Calculated properties

## IGZO (P2/m, monoclinic), point defect Ir$_{\mathrm{Ga}}$, Ga and Zn ordered in rows, charge +3, spin 1/2, about Cs symmetry, nucleus: O with 1 Ir at 1.79 Å, 1 Ga at 2.10 Å and 1 Zn at 2.22 Å, 1.79 Å from the atom with the most spin, mean of 2 alike
HSE06 results
isotropic ¹⁷O hyperfine coupling a: -14.4 MHz
axial ¹⁷O hyperfine coupling b (A∥ = a + 2b): -27.0 MHz
quadrupole coupling eQVzz/h of ¹⁷O: 7.66 MHz
field-gradient asymmetry η: 0.77
net spin on the atom (in its Voronoi cell): 0.145 electrons
net s spin on the atom (in its PAW sphere): 0.003 electrons

## alpha-quartz SiO2 (P3221), interstitial Cu, charge 0, spin 1/2, about C2 symmetry, nucleus: O with 2 Si at 1.61 to 1.62 Å, 3.35 Å from the atom with the most spin, mean of 2 alike
PBEsol on HSE06 geometries results
remark: this charge is never the stable one
isotropic ¹⁷O hyperfine coupling a: -8.44 MHz
axial ¹⁷O hyperfine coupling b (A∥ = a + 2b): -0.73 MHz
quadrupole coupling eQVzz/h of ¹⁷O: -5.21 MHz
net spin on the atom (in its Voronoi cell): 0.012 electrons

## monoclinic HfO2 (P21/c), C on O's site next to N on O's site, charge +2, spin 1/2, on the O site with 3 Hf at a mean 2.08 Å and the O site with 3 Hf at a mean 2.08 Å, about C1 symmetry, nucleus: O with 4 Hf at 2.11 to 2.32 Å, 3.52 Å from the atom with the most spin
r²SCAN on HSE06 geometries results
remark: in a test radical the isotropic part was over 25% off the all-electron value
isotropic ¹⁷O hyperfine coupling a: -6.87 MHz
axial ¹⁷O hyperfine coupling b (A∥ = a + 2b): -1.81 MHz

## monoclinic gallium(III) oxide, N$_{\mathrm{O}}$-V$_{\mathrm{O}}$ associate, charge 0, spin 1/2, on the O site with 3 Ga at a mean 1.91 Å and the O site with 4 Ga at a mean 2.01 Å, about Cs symmetry, nucleus: O with 3 Ga at 1.83 to 1.94 Å, 4.3 Å from the atom with the most spin
PBEsol on HSE06 geometries results
remark: this charge is never the stable one
isotropic ¹⁷O hyperfine coupling a: -15.2 MHz
axial ¹⁷O hyperfine coupling b (A∥ = a + 2b): -0.54 MHz
quadrupole coupling eQVzz/h of ¹⁷O: 5.21 MHz
net spin on the atom (in its Voronoi cell): 0.006 electrons

## anatase TiO2 (I41/amd), Cu on Ti's site, charge -2, spin 1/2, about C2v symmetry, nucleus: O with 2 Ti at 1.85 to 1.92 Å and 1 Cu at 1.98 Å, 1.98 Å from the atom with the most spin, mean of 2 alike
r²SCAN on HSE06 geometries results
remark: in a test radical the isotropic part was over 25% off the all-electron value
isotropic ¹⁷O hyperfine coupling a: -40.3 MHz
axial ¹⁷O hyperfine coupling b (A∥ = a + 2b): -8.35 MHz

## θ-Al2O3 (C2/m), vacancy of O, charge -1, spin 1/2, on the O site with 3 Al at a mean 1.79 Å, about Cs symmetry, nucleus: O with 3 Al at 1.81 to 1.86 Å, 4.18 Å from the atom with the most spin, mean of 2 alike
HSE06 results
isotropic ¹⁷O hyperfine coupling a: -36.0 MHz
axial ¹⁷O hyperfine coupling b (A∥ = a + 2b): -3.49 MHz
quadrupole coupling eQVzz/h of ¹⁷O: 2.52 MHz
field-gradient asymmetry η: 0.02
net spin on the atom (in its Voronoi cell): 0.029 electrons
net s spin on the atom (in its PAW sphere): 0.004 electrons

## wurtzite zinc(II) oxide (P6$_3$mc, hexagonal), point defect Au$_{\mathrm{Zn}}$, charge +2, spin 1/2, about Cs symmetry, nucleus: O with 3 Zn at 2.01 to 2.03 Å and 1 Au at 2.31 Å, with the most spin
PBEsol on HSE06 geometries results
isotropic ¹⁷O hyperfine coupling a: -28.2 MHz
axial ¹⁷O hyperfine coupling b (A∥ = a + 2b): -45.4 MHz
quadrupole coupling eQVzz/h of ¹⁷O: -4.48 MHz
net spin on the atom (in its Voronoi cell): 0.293 electrons

## sinoite (disilicon dinitride oxide), point defect Zn$_{\mathrm{Si}}$, charge +1, spin 3/2, about C1 symmetry, nucleus: O with 2 Si at 1.61 to 1.64 Å, 3.57 Å from the atom with the most spin
PBEsol on HSE06 geometries results
remark: not fully relaxed
isotropic ¹⁷O hyperfine coupling a: -3.27 MHz
axial ¹⁷O hyperfine coupling b (A∥ = a + 2b): -1.60 MHz
quadrupole coupling eQVzz/h of ¹⁷O: -4.60 MHz
net spin on the atom (in its Voronoi cell): 0.029 electrons